First-principles data

LAK on r2SCAN geometries predicts that an O atom (bonded to 5 In at 2.18 to 2.41 Å) in amorphous In-Zn mixed oxide with a molar In-to-Zn ratio of 5:1 (non-defective cell, melt-quench realization 1) (remark: such values missed their lab check; a learned potential made the glass) has a quadrupole coupling C_Q of ¹⁷O of 2.26 MHz.
PBE0-D3(BJ)//ωB97X-D3(BJ) gives gaseous ReBr5 (name: rhenium pentabromide) (remark: the singlet is spin-contaminated, so the true gap is probably about twice this) an electronic energy of the singlet relative to the triplet of 0.29 eV.
PBEsol predicts that the fcc Rh(111) / about 5 Å of melt-quenched TiN / fcc Rh(111) junction (the lowest in energy of 3 small samples, listed from the bottom up, close-packed rows parallel, the two leads aligned) (remark: the same calculation in r2SCAN missed its lab check; a learned potential made the glass; the film has reacted with the leads) has a rigid work of separation (at the weakest rigid cut) of 3.64 J/m², a relaxed work of separation (at the weakest rigid cut) of 2.79 J/m², a rigid work of separation (between the lower Rh and the TiN) of 4.77 J/m² and a rigid work of separation (between the TiN and the upper Rh) of 3.64 J/m².
r2SCAN-D4/SMD//B3LYP-D4 with no outer waters gives the aqueous-phase ligand substitution [Cu(H2O)6]²⁺ + C2H3O3⁻ → [Cu(C2H3O3)(H2O)4]⁺ + 2 H2O (ligand, in any protonation state: glycolate) (remark: the same calculation in ωB97M-V/SMD missed its lab check; the method's mean absolute error on like measurements is 8.8 log units) a log10 of the binding constant at 25 °C of 9.4.
LC-ωPBE-D3(BJ)/SMD//B3LYP-D4 predicts that the scission of the Si-N bond of Si(NH2)2F-NH2 (a Si3N4 model cluster) by HF2⁻ in aqueous solution (1 M etchant, 3 more waters treated explicitly, associative channel) (remark: this method missed its lab check; the change with temperature is unreliable; ωB97M-V's Si-N barriers are far below those from measured etch rates) has a log10 of the Eyring rate per bond in s⁻¹ (80 °C, 1 mol/L of etchant) of 5.3.
PBEsol ΔSCF on HSE06 geometries predicts that a C atom (bonded to 3 Si at 1.78 to 1.79 Å; 2.1 Å from the defect's centre; 3.1 Å into the 4H-SiC from the interface at the C face (000-1) of 4H-SiC) at a Si vacancy (charge -3; spin moment 1 μB; 3.9 Å into the 4H-SiC from the interface at the C face (000-1) of 4H-SiC) in a stack of SiO2/4H-SiC (polar faces, model 4) (remark: atoms' shifts narrowly missed their lab check; one small model of the interface) has an initial-state part of the C 1s shift (relative to the mean line inside the 4H-SiC without the defect) of -2.34 eV and a final-state (screening) part of the C 1s shift (relative to the mean line inside the 4H-SiC without the defect) of -0.32 eV.
rev-vdW-DF2//r2SCAN+rVV10 predicts that the ligand transfer F* + HBr → Br* + HF, which hands Br to a top Zn atom (originally bonded to 4 F and 1 O) on F-terminated wurtzite ZnO(10-10) with 11.9 F/nm² (1.34 nm² supercell) (remark: r2SCAN+rVV10 missed its lab check on barriers; a higher saddle may lie on the way; the saddle covers only a later part of the step; the surface is metastable, as it has a lower form) has an activation barrier (from the adsorbed state) of 0.14 eV, a transition-state energy (relative to the separated reactants) of -0.14 eV and an overall barrier (largest rise from any state to a later one, desorption included) of 0.15 eV.
HSE06 on r2SCAN geometries gives an H atom (neighbours Ga at 1.67 Å (which has 4 O), Zn at 1.78 Å (3 O); nearest O at 2.58 and 2.62 Å) at an O vacancy holding one H (charge +1; as H on metal; the missing O was bonded to 2 Ga and 1 Zn; nearest metals Ga at 1.9 Å, Zn at 1.9 Å, Ga at 2.4 Å, Ga at 2.4 Å and Ga at 3.4 Å) in amorphous In-Ga-Zn-O (In:Ga:Zn = 2:1:1) (remark: such values missed their lab check, which had only other elements; a learned potential made the glass) a quadrupole coupling C_Q of ²H of 0.074 MHz and a field-gradient asymmetry η of 0.15.
r2SCAN+rVV10 predicts that single tin adatom on suspended monolayer HfS2 (1T polytype) without defects (remark: this method missed its lab check; may not be converged) has a binding energy (at its deepest site, against the free atom, positive if bound) of 1.94 eV, an energy relative to the free atom (at the transition state for passing through) of 2.40 eV, an energy relative to bulk Sn (at its deepest site) of 1.45 eV and an energy relative to bulk Sn (at the transition state for passing through) of 5.79 eV.
ωB97M-V/SMD//B3LYP-D4 predicts that the aqueous cleavage of the Si-H bond of Si(OH)-H on an edge of a ten-atom cage cut from silicon and capped with H, as on a (100) face (a cluster model of silicon) by water (associative route in pure H₂O, 3 explicit waters in addition to the reactants) (remark: this method missed its lab check; the change with temperature is unreliable) has a Gibbs energy barrier at 80 °C (largest rise from the reactants or any minimum reached first) of 116.9 kJ/mol, a log10 of the Eyring rate per bond in s⁻¹ (80 °C, in pure water) of -4.4, a Gibbs energy barrier at 160 °C (largest rise from the reactants or any minimum reached first) of 132.1 kJ/mol and a log10 of the Eyring rate per bond in s⁻¹ (160 °C, in pure water) of -3.0.
LDA gives monoclinic P21/c HfO2 doped with 6.25% Ce on the cation sites (0 GPa, Hf30Ce2O64 quasirandom supercell, single configuration) (remark: not checked against measurements) an energy relative to the polar Pca21 phase of -32.8 meV per formula unit.
HSE06 predicts that polar orthorhombic (Pca21) ZrO2 with Zn on 3.12% of the cation sites and Mo on 3.12% of the cation sites (stress-free, one quasi-random Zr30ZnMoO64 cell, single domain, axis 1 the long one and 3 along the polarization as counted from fluorite) (remark: not checked against measurements) has a piezoelectric constant d33 of -2.1 pm/V, a piezoelectric constant d31 of -10.1 pm/V, a piezoelectric constant d32 of -2.5 pm/V, a piezoelectric constant d15 of -7.9 pm/V, a piezoelectric constant d24 of 6.6 pm/V and a piezoelectric constant d33,f of a clamped film (along c) of -4.77 pm/V.
transition-state theory on optB88-vdW//r2SCAN+rVV10 gives the reaction [C4H9S]* + HfCl4 → Cl* + [C4H9S]HfCl3 at a full inhibitor layer of butanethiol (bound by BuSH → C4H9S* + H*; 0.7 per nm²) on dehydrated amorphous SiO2 with 1.4 free OH groups per nm² and strained, exposed Si atoms (surface cell area 1.45 nm², p = 10 Pa) (remark: not checked against measurements; one patch of a glass that a learned potential made; the slab has a lower form; with estimated vibrations) a log10 of the net rate per site in s⁻¹, ignoring competing reactions (150 °C) of -6.7, a log10 of the net rate per site in s⁻¹, ignoring competing reactions (250 °C) of -5.5 and a log10 of the net rate per site in s⁻¹, ignoring competing reactions (350 °C) of -4.7.
B2GP-PLYP-D3(BJ)//ωB97X-D3(BJ) gives the gas-phase dissociative ionization e⁻ + SiH3(dmp) → SiH2(dmp) + H⁺ + 2 e⁻ (dmp: 3-dimethylaminopropyl) (remark: not checked against measurements) a thermochemical threshold energy at 0 K of 17.33 eV.
rev-vdW-DF2 gives TaHCp2 adsorbed on N-terminated ε-TaN(10-11) (remark: a pose with a barely broken bond is lower; some starts fell apart, so it may be short-lived) a net Bader charge on the adsorbate of -0.58 e, a work function change on adsorption (one adsorbate per 1.96 nm²) of -0.51 eV and a highest harmonic wavenumber of the adsorbate of 3158 cm-1.
ωB97M-V//PBE0-D3(BJ) gives the gas-phase reaction Ru(MeCp)(dmpd) → Ru(dmpd) + MeCp (dmpd: 2,4-dimethylpentadienyl) (remark: not checked against measurements; unsure, as CCSD(T) disagrees) a bond dissociation enthalpy at 298 K of 523.1 kJ/mol, a Gibbs energy of reaction at 298 K and 1 bar of 455 kJ/mol, a Gibbs energy of reaction at 500 K and 1 bar of 408 kJ/mol and a Gibbs energy of reaction at 700 K and 1 bar of 361 kJ/mol.